Computed values

K3AlO3 (No. 12) by r2SCAN -> theoretical band gap 3.66 eV
RbAgHfTe3 (No. 11) by HSE06 -> theoretical band gap 0.85 eV
Sr3TaAs3O (No. 62) by HSE06 -> theoretical band gap 1.86 eV
TiMoN2 (P-6m2) by HSE06 -> theoretical band gap 0.00 eV
Y3GaTe2 (C2/m) by HSE06 -> theoretical band gap 0.00 eV
In2Ta3Cl9 (No. 12) by HSE06 -> theoretical band gap 1.72 eV
inverse trirutile Cr2WO6 (P42/mnm) by HSE06 -> theoretical band gap 2.83 eV
AgCd2GaSe4 (No. 8) by r2SCAN+rVV10 -> theoretical band gap 0.12 eV [measured: AgCd2GaSe4 (phase not stated): band gap 1.7 eV (293 K, approximate value)]
CuSbS (No. 62) by HSE06 -> theoretical band gap 0.58 eV
corundum-type Mg4Nb2O9 by DD-r2SCANH with spin-orbit coupling -> theoretical band gap 6.46 eV
Bi4Ta2O11 (No. 2) by r2SCANh -> theoretical band gap 4.07 eV
Ti3GeO8 (No. 21) by G0W0 with spin-orbit coupling -> theoretical band gap 4.19 eV